- CH$_3$C(CH)OH/Mo(110): rev-vdW-DF2 shortest C-Mo distance (adsorbate C, surface Mo) 2.18 Å, shortest H-Mo distance (adsorbate H, surface Mo) 2.14 Å, shortest O-Mo distance (adsorbate O, surface Mo) 2.20 Å, longest carbon-hydrogen bond length in the adsorbate 1.14 Å, longest C–C bond in the adsorbed species 1.51 Å, d_C–O of the adsorbed species 1.48 Å